DFT results

Q: What does r2SCAN on r2SCAN+rVV10 geometries give for an O atom (bonded to Mo, and to Al of the surface; one of 2 alike) of intact adsorbed MoO2Cl2 on AlN(0001) with 3/4 ML of F (1 ML = one per top-layer Al atom) (coverage 1.00 per nm²) (remark: the slab has an unscreened polarization field; a bond of the surface opens)?
A: The ground-state QTAIM charge of O is -1.00 e, the q_Bader(O) with the core hole (hole charge included) is -0.67 e and the ΔN_Bader of the adsorbate (core-hole state minus ground state, overestimates charge transfer) is 0.20.

Q: What does r2SCAN on r2SCAN+rVV10 geometries give for a surface O atom (bonded to H and Si, and to Sc of the adsorbate; level with the adsorbate-free surface's top heavy atom) beside the adsorbed product of the step O-Sc(C5H5)2* + O3 → O-Sc(C5H5)(C5H5O3)* (earlier: ScCp3 binds at O-H and loses Cp as CpH) on hydroxylated α-cristobalite SiO2(101) (single silanols, 4.9 OH/nm²) (coverage 0.61 per nm²) (remark: the product may have lower forms)?
A: The ground-state QTAIM charge of O is -1.47 e and the q_Bader(O) with the core hole (hole charge included) is -0.89 e.

Task: estimate the DFT-r2SCAN result for the Al-Ga pair (Al_Zr–Ga_Hf) in ordered Hf0.5Zr0.5O2 (Pc, #7) (polar orthorhombic phase, Hf and Zr in alternate (001) planes, charge -2, atom: O with 1 Al at 1.87 Å, 1 Ga at 1.91 Å and 1 Zr at 2.20 Å, 1.9 Å from the defect).
Answer: O Bader charge q (ground state) -1.43 e and O Bader charge variation ΔQ with respect to the perfect lattice -0.11 e